- In5Al2P2As5 (R3m), -1% uniaxial strain along [0001]: GGA-PBEsol ⟨ε⊥⟩ 0.234 %
- LaPt5 (P6/mmm, #191), -0.8% [1-100] uniaxial strain: r2SCAN meta-GGA ⟨ε⊥⟩ 0.261 %